r2SCAN+SOC run on TiAgSn in P63/mmc finished: average DOS within approximately ±0.2 eV of the Fermi level = 0.760 states/eV per atom
r2SCAN run on Au₃CsS₂ in P3̄m1, #164 finished: formation energy = -0.58 eV per atom